DFT results

| crystal | symmetry | case | method | remark | EA [eV] |
|---|---|---|---|---|---|
| Ga2MnMgO6 | R3, rhombohedral | (11-20)-oriented surface, outermost layer O, subsurface O and O, from the bulk band edges | r2SCAN+U | - | 4.7 |
| CoSn(BO3)2 | R-3 | (10-14) surface, ending in 2 O over CoSnB2O2, from the bulk band edges | HSE06 | - | 3.4 |
| In3Cu3SiSe8 | P-4, tetragonal | (110)-oriented surface, outermost layer Cu2In2Se4, subsurface 2 Se, from the bulk band edges | HSE06 | - | 4.6 |
| BeSiSb2 | I-42d, tetragonal | (101)-oriented surface, outermost layer a half-occupied layer of Sb, subsurface Be, from the bulk band edges | HSE06 | - | 3.6 |
| CuYBaS3 | Cmcm, orthorhombic | (130)-oriented surface, outermost layer Cu, subsurface Ba, from the bulk band edges | HSE06 | - | 2.5 |
| yttrium oxycyanamide (Y2O2(CN2)) | P63/mmc, hexagonal | (10-10)-oriented surface, outermost layer a half-occupied layer of CN2, subsurface YO, from the bulk band edges | HSE06 | - | 1.5 |
| C18H12F4MnN2O6 | P-1 | (1-10) surface, ending in H (out of CH) over N, C (out of CF), H, C, C, H, C (out of CO2), C, half a plane of H and 2 H, from the bulk band edges | HSE06 | - | 3.5 |
| potassium lanthanum hexacyanoferrate(II) (KLaFe(CN)6) | P-31c, trigonal | (10-12)-oriented surface, outermost layer N, subsurface N (out of C2N), 2 C (out of C2N) and N, from the bulk band edges | r2SCAN | - | 2.1 |
| potassium molybdate (K2MoO4) | C2/m, monoclinic | (100)-oriented surface, outermost layer K, subsurface O, 2 O, K and MoO, from the bulk band edges | r2SCAN | - | 0.3 |
| ScNi2SbO6 | R3, rhombohedral | (11-20)-oriented surface, outermost layer O, subsurface 2 O, from the bulk band edges | HSE06 | - | 3.8 |
| ZrLa2S5 | Pnma, orthorhombic | (011)-oriented surface, outermost layer La, subsurface S, from the bulk band edges | r2SCAN | - | 3.0 |
| SrMn2Sb2 | P-3m1 | (10-12) surface, ending in Sb over Mn, from the bulk band edges | HSE06 | - | 3.5 |
| C4H3KN2O4 | C2/c, monoclinic | (100)-oriented surface, outermost layer 4 N, subsurface OH, from the bulk band edges | HSE06 | - | 2.9 |
| germanium diselenide (GeSe2) | Ibam, orthorhombic | (110)-oriented surface, outermost layer Se, subsurface Se and 2 Ge, from the bulk band edges | HSE06 | - | 4.5 |
| RhMgSr2O6 | I4/m, tetragonal | (110)-oriented surface, outermost layer O, subsurface MgRhO2, from the bulk band edges | HSE06 | - | 5.7 |
| ordered GaAs0.75P0.25 | P-43m, cubic | (100)-oriented surface, outermost layer a half-occupied layer of Ga, subsurface 2 As, from the bulk band edges | HSE06 | - | 3.3 |
| SrNdCuS3 | Pnma | (100) surface, ending in S over Nd and S, from the bulk band edges | HSE06 | 4f levels left out | 3.6 |
| V6Fe4Ca3O24 | P-1, triclinic | (010)-oriented surface, outermost layer O, subsurface FeO2, from the bulk band edges | HSE06 | - | 4.3 |
| RuCa4O6 | R-3c, rhombohedral | (01-12)-oriented surface, outermost layer O, subsurface 2 Ca, from the bulk band edges | r2SCAN | - | 3.2 |
| ZnBaCl4 | Pbcn, orthorhombic | (010)-oriented surface, outermost layer 2 Cl, subsurface Zn, from the bulk band edges | HSE06 | - | 2.2 |
| Y2O4 | C2/m, monoclinic | (001)-oriented surface, outermost layer O, subsurface Y, from the bulk band edges | r2SCAN | - | 1.4 |
| SnB5O7F3 | Cmc21, orthorhombic | (010)-oriented surface, outermost layer 2 F, subsurface F, from the bulk band edges | HSE06 | - | 2.2 |
| Hf3GeO8 | P-43m | (111) surface, ending in O over 3 O, from the bulk band edges | r2SCAN | - | 2.5 |
| CuZn2GaS4 | I-42m | (001) surface, ending in half a plane of Zn over 2 S, from the bulk band edges | HSE06 | - | 3.0 |
| aluminum sulfide (Al2S3) | R-3c, rhombohedral | (01-12)-oriented surface, outermost layer S, subsurface Al, from the bulk band edges | HSE06 | - | 3.4 |
| InAgSiSe4 | I-4, tetragonal | (110)-oriented surface, outermost layer a half-occupied layer of Se, subsurface Se and AgSi, from the bulk band edges | HSE06 | - | 4.9 |
| C6H2Cl3OTl | C2/c, monoclinic | (20-1)-oriented surface, outermost layer Cl, subsurface TlHOCl, from the bulk band edges | HSE06 | - | 2.1 |
| AlInCu2Se3S | P1, triclinic | (01-1)-oriented surface, outermost layer Cu, subsurface S, from the bulk band edges | HSE06 | - | 4.2 |
| Pt2SrS4 | P21/m, monoclinic | (001)-oriented surface, outermost layer a half-occupied layer of Sr2S2, subsurface S, from the bulk band edges | HSE06 | - | 2.1 |
| tavorite iron fluorosulfate | C2/c, monoclinic | (11-1)-oriented surface, outermost layer O, subsurface S, O and 2 O, from the bulk band edges | r2SCAN+U | - | 7.5 |
| beta-lithium orthotantalate | - | (001)-oriented surface, outermost layer Li3TaO4, subsurface Li3TaO4, from the bulk band edges | HSE06 | - | 1.5 |
| cesium hydrogen sulfate (CsHSO4) | P21/c, monoclinic | (001)-oriented surface, outermost layer H, subsurface O, from the bulk band edges | HSE06 | - | 0.5 |